A Ga substitutional on Ge in alpha-quartz GeO$_2$ (16.7% Ga doping) was studied in WC, where its net spin magnetization integrated over the cell equals 1 μ_B.